At the DD-r2SCANH with spin-orbit coupling level, BaIn2F8 (C2/m, no. 12) shows a calculated band gap of 8.96 eV.
At the r2SCAN level, AgCrF4 (P21/c, no. 14) shows a calculated band gap of 2.47 eV.